DFT results

Calculations on HfTiSe4 (Pm) with SevenNet-0 (machine-learned potential) yield an energy relative to the P21/m order with 50% unlike pairs of 0.081 meV/atom.